HSE06 run on charge-compensated W-doped polar orthorhombic HfO2 (Pca2_1) with W on 6.25% and vacancies on 3.12% of the cation sites, at zero stress, single quasirandom Hf29W2O64 supercell without domain walls, tensor axes: 1 long axis, 3 along P (P = 0 in fluorite) (remark: not checked against measurements) finished: elastic constant C11 = 245 GPa, elastic constant C22 = 353 GPa, elastic constant C33 = 351 GPa, elastic constant C23 = 99 GPa, elastic constant C13 = 52 GPa, elastic constant C12 = 83 GPa
r2SCAN-D4//PBE0-D3(BJ) run on the gas-phase reaction InCl2(NEt2) → InHCl2 + EtN=CHMe (remark: not checked against measurements) finished: activation enthalpy at 298 K (one step) = 128.7 kJ/mol
PBEsol run on Li-P co-doped wurtzite GaN with 12.5% Li and 12.5% P on the cation sites, fully relaxed, single Ga36Li6P6N48 SQS (remark: not checked against measurements) finished: electromechanical coupling kt² = 0.3 %
optB88-vdW//rev-vdW-DF2 run on the reaction CH3CHCH* → CH3CCH* + H* on Si-terminated hexagonal MoSi2(10-11) (remark: the same calculation in rev-vdW-DF2 missed its lab check) finished: activation barrier from the adsorbed reactant = 0.80 eV